Calculated properties

Task: estimate the HSE03 result for the neutral V_Sb defect (site 3 of 3) in Sr₂CaPd₃Sb₄ (P4̄m2) (30 atoms/cell).
Answer: N(E) within ~0.4 eV of EF 0.373 states/eV per atom

Task: estimate the DFT-HSE06 result for the C_N defect (site 3 of 3) in Ga₂NAs (Pm) (1-in-6 replacement) (remark: doubtful: it includes the strain energy of another functional's geometry).
Answer: substitution energy E_sub 1.2 eV